DFT results

| Crystal | Functional | Remark | ΔH_rxn at 298 K [kJ/mol] | ΔGr at 1 bar and 100 °C [kJ/mol] | ΔGr at 1 bar and 200 °C [kJ/mol] | ΔGr at 1 bar and 300 °C [kJ/mol] | ΔGr at 1 bar and 400 °C [kJ/mol] |
|---|---|---|---|---|---|---|---|
| oxygen atom transfer between VOCl3 and CO to give VCl3 and CO2 in the gas phase | ωB97M-V//ωB97X-D3(BJ) | this method missed its lab check on transition metals' reaction enthalpies | -54.0 | -59.4 | -60.2 | -60.8 | -61.3 |